At the RPBE//rev-vdW-DF2 level, the reaction Al(CH3)3* → Al(CH3)2* + CH3* on Al-terminated RuAl(100) precovered with 2.5 Me-amd per nm² (1.61 nm² cell, Me-amd: N,N'-dimethylacetamidinate) (remark: the layer rearranges into a higher form than its reference, and a lower one may exist; any barrier to entering the layer is left out) shows an Ea,app (from the gas-phase reactant) of 1.93 eV.

According to optB88-vdW//rev-vdW-DF2, the splitting of surface-bound Al(CH3)2Cl into surface-bound Al(CH3)2 and Cl on the Al/Ni-terminated (110) face of NiAl already carrying 7.5 CH3 adsorbates per square nanometer (periodic surface cell of 0.94 square nanometres) (remark: the same calculation in rev-vdW-DF2 missed its lab check on clean surfaces' barriers; the layer has a lower arrangement that the search missed; the barrier may be far too high, as the path may not begin at the reactant's lowest pose; the layer rearranges into a higher form than its reference, and a lower one may exist; any barrier to entering the layer is left out) has an Ea,app (from the gas-phase reactant) of 0.18 eV.

At the r²SCAN+rVV10//rev-vdW-DF2 level, the dissociation of adsorbed HCOOH into adsorbed HCOO and H on CH3-precovered Ru(0001) (5.9 CH3 per nm²) (periodic surface cell of 1.02 square nanometres) (remark: the same calculation in rev-vdW-DF2 missed its lab check on clean surfaces' barriers; any barrier to entering the layer is left out) shows an Ea,app (from the gas-phase reactant) of -0.67 eV.

According to optB88-vdW//rev-vdW-DF2, the reaction Rh(acac)(cod)* → Rh(acac)* + cod* on Rh(111) precovered with 23.5 B per nm² (1.57 nm² cell, acac: acetylacetonate, cod: 1,5-cyclooctadiene) (remark: the same calculation in rev-vdW-DF2 missed its lab check on clean surfaces' barriers; the layer has a lower arrangement that the search missed; the barrier may be far too high, as the path may not begin at the reactant's lowest pose; the surface itself rearranges; the layer rearranges into a higher form than its reference, and a lower one may exist; the search may have missed a lower arrangement of the layer; the path may rise further; only an estimate, as no saddle converged) has an Ea,app (from the gas-phase reactant) of -2.02 eV.

According to optB88-vdW//rev-vdW-DF2, the reaction Ir(EtCp)(chd)* → Ir(chd)* + (EtCp)* on Ir(111) precovered with 5.6 CO per nm² (1.61 nm² cell, chd: 1,3-cyclohexadiene) (remark: the same calculation in rev-vdW-DF2 missed its lab check on clean surfaces' barriers; any barrier to entering the layer is left out; DFT didn't follow the whole path; the saddle is mainly another motion than the bond's breaking) has an Ea,app (from the gas-phase reactant) of -0.67 eV.

According to r²SCAN+rVV10//rev-vdW-DF2, the conversion of surface-bound H2O to surface-bound OH and one H adatom on Mo(110) with acac preadsorbed at an areal density of 2.3 nm⁻² (1.75 nm² cell, acac: acetylacetonate) (remark: the same calculation in rev-vdW-DF2 missed its lab check on clean surfaces' barriers; the layer has a lower arrangement that the search missed; the barrier may be too high, as the path starts above the reactants' lowest state; any barrier to entering the layer is left out) has an Ea,app (from the gas-phase reactant) of -0.35 eV.

At the RPBE//rev-vdW-DF2 level, the surface reaction SiH2Cl2* → SiHCl2* + H* over IrSi(011), Si-terminated, axes b < a < c, with a preadsorbed F density of 10.2 per nm² (periodic surface cell of 1.57 square nanometres) (remark: the layer has a lower arrangement that the search missed; the surface itself rearranges; counts from the reactant's rearranged layer; the search may have missed a lower arrangement of the layer; may include a further rebuilding of the surface) shows an Ea,app (from the gas-phase reactant) of 1.56 eV.

According to RPBE//rev-vdW-DF2, the reaction Cu(hfac)(vtms)* → Cu(CF3C(O)CC(CF3)O)(vtms)* + H* on Al-terminated θ-CuAl2(001) precovered with 1.6 hfac per nm² (1.83 nm² cell, hfac: hexafluoroacetylacetonate, vtms: vinyltrimethylsilane, SiC5H12) (remark: the surface itself rearranges; the layer rearranges into a higher form than its reference, and a lower one may exist) has an Ea,app (from the gas-phase reactant) of 3.18 eV.

At the rev-vdW-DF2 level, the reaction Co(tmeda)Cl2* → Co(CH3N(CH2)CH2CH2N(CH3)CH3)Cl2* + H* on Co/Si-terminated CoSi(100) precovered with 2.6 N(CH3)2 per nm² (1.56 nm² cell, tmeda: tetramethylethylenediamine) (remark: this method missed its lab check on clean surfaces' barriers; the barrier may be far too high, as the path may not begin at the reactant's lowest pose; any barrier to entering the layer is left out) shows an Ea,app (from the gas-phase reactant) of -0.65 eV.

According to rev-vdW-DF2, the reaction Ti(CH3)Cl3* → TiCl3* + CH3* on Al-terminated Al3Ti(110) precovered with 7.1 CH3 per nm² (periodic surface cell of 1.4 square nanometres) (remark: this method missed its lab check on clean surfaces' barriers; the layer has a lower arrangement that the search missed; the saddle has no imaginary mode on a rigid slab; the program warned about an electronic state; the search may have missed a lower arrangement of the layer; the layer is metastable; a lower path may have been missed) has an Ea,app (from the gas-phase reactant) of 1.01 eV.

According to optB88-vdW//rev-vdW-DF2, SiH2I2* → SiHI2* + H* on Ru/Si-terminated RuSi(110) (CsCl-type) with 7.2 Cl per nm² already adsorbed (periodic surface cell of 0.97 square nanometres) (remark: the same calculation in rev-vdW-DF2 missed its lab check on clean surfaces' barriers; the surface itself rearranges; the layer rearranges into a higher form than its reference, and a lower one may exist; any barrier to entering the layer is left out) has an Ea,app (from the gas-phase reactant) of 0.28 eV.

At the RPBE//rev-vdW-DF2 level, the fragmentation of adsorbed SiH3CH3 into adsorbed SiH2CH3 and one hydrogen adatom on the Si-terminated (111) face of C54 TiSi2 precovered with chlorine at an areal density of 10.3 atoms/nm² (periodic surface cell of 1.36 square nanometres) (remark: the layer has a lower arrangement that the search missed; the barrier may be too high, as the path starts above the reactants' lowest state; the surface itself rearranges; counts from the reactant's rearranged layer; the top may be too high, as its layer is in a higher form than the reactant's; may include a further rebuilding of the surface) shows an Ea,app (from the gas-phase reactant) of 2.42 eV.